RbGaIn2Cl6 (R3), on the lattice of RbScIn2Cl6 / DFT-PBEsol / computed electronic band gap: 2.71 eV
ScNaH₄ (Cmcm) / DFT-r2SCAN / D_calc: 1.694 g/cm³ / average nearest-neighbor distance: 2.007 Å / a-axis lattice constant: 7.056 Å / unit-cell parameter b: 6.191 Å / unit-cell edge length c: 6.462 Å / average nearest-neighbor distance at the 4-coordinate Sc site: 1.977 Å
AgAu (P6̄m2) / HSE12s (remark: without LO-TO splitting) / highest Γ-point phonon frequency: 125 cm-1
Pt₂CoFe₃ (P4/mmm) / MACE-MPA-0 (machine-learned potential) (remark: without LO-TO splitting) / highest Γ-point phonon frequency: 244 cm-1
NbTiSe₄ (P2/m) / HSE06+D3(BJ) / average DOS within approximately ±0.2 eV of the Fermi level: 0.350 states/eV per atom
SnCuRhZr (F4̄3m) / MACE-MPA-0 (machine-learned potential) / enthalpy of formation: -0.53 eV atom⁻¹
Y₃CdC (Pm3̄m), at the lattice parameters of MgY₃C / DFT-r2SCAN (remark: doubtful: the average over energy may be far from the value at the Fermi level itself, and can even change the other way) / average DOS within approximately ±0.2 eV of the Fermi level: 1.320 states/eV per atom
SnP (Cm) / vdW-DF3-opt1 / volume per atom: 25.9 A^3/atom
VAlO₄ (F4̄3m) / DFT-PBEsol / computed electronic band gap: 3.39 eV
TiPt2S2Se4 (P3m1), at 4 GPa / r²SCAN+D3(BJ) / average DOS within approximately ±0.2 eV of the Fermi level: 0.225 states/eV per atom
Be5STe4 (R3m) / SevenNet-l3i5 (machine-learned potential) / lowest q = 0 optical phonon frequency ν_opt (minus sign if imaginary): 44.87 cm-1
Y4SbP2Se (P2/m), on the lattice of Y4AsP2Se / DFT-r2SCAN / average nearest-neighbor distance: 2.821 Å / average nearest-neighbor distance at the 6-coordinate Sb site: 2.961 Å